Within hybrid DFT (HSE06), rhombohedral SnPb3S3Se (R3m, #160) is found to have a unit-cell parameter a of 4.229 Å, a c-axis lattice parameter of 41.45 Å, a crystal density of 7.105 g/cm3 and an average nearest-neighbor distance of 2.954 Å.
tetragonal Ag5Fe4 (I4/mmm, #139) (keeping the Fe4Pt5 lattice) was studied in DFT (r2SCAN), where its average nearest-neighbor distance equals 2.506 Å and its mean bond length between the Ag site and its 12 nearest neighbours equals 2.764 Å.
cubic B4As3P (P-43m, #215) was studied in DFT (PBEsol), where its hole effective mass mh* harmonically averaged over directions equals 0.252 m_0, its Hill shear modulus equals 135.3 GPa, its aggregate Young's modulus Y (VRH) equals 311.1 GPa, its ω_max(Γ) of the simulation cell equals 747.0 cm⁻¹, its formation energy referenced to the F-43m phases of BP and BAs equals 11.20 meV atom⁻¹ and its Poisson's ratio (Voigt–Reuss–Hill average) equals 0.149.
FeGe2 (I4/mcm) (-2.4% uniaxial strain along [001], other dimensions held) was studied in r²SCAN+rVV10, where its magnetic moment per atom equals 0.53 μ_B/atom.